Calculated properties

| Crystal | System | Functional | Remark | log10 of the elementary-step rate per free surface site in s⁻¹ from the gas at p = 1 Torr and T = 25 °C | log10 of the elementary-step rate per free surface site in s⁻¹ from the gas at p = 1 Torr and T = 250 °C | log10 of the elementary-step rate per free surface site in s⁻¹ from the gas at p = 1 Torr and T = 600 °C | Decadic logarithm of the barrier-crossing rate constant in s⁻¹ from the adsorbed state at 25 °C | Decadic logarithm of the barrier-crossing rate constant in s⁻¹ from the adsorbed state at 250 °C | Decadic logarithm of the barrier-crossing rate constant in s⁻¹ from the adsorbed state at 600 °C |
|---|---|---|---|---|---|---|---|---|---|
| amorphous Si3N4 with 4.3 NH2 and 4.3 NH per nm² | etch step (*N)2SiF2 + HF(g) → (*N)SiF3 + *NH (HF breaking the Si-N back bond; once the site has reacted with 1 HF), at the Si that starts bonded to F at 1.59, F at 1.61, N at 1.73 and N at 1.75 Å, whose 1.73 Å bond breaks, 1.16 nm² cell | transition-state theory on rev-vdW-DF2//r²SCAN+rVV10 | r2SCAN+rVV10 missed its lab check on barriers; its edge-sharing tetrahedra may be unusually reactive; one patch of a glass that a learned potential made; one site of one small amorphous model; the surface is metastable, as it has a lower form | -9.9 | -4.6 | -1.8 | -6.5 | 1.6 | 5.9 |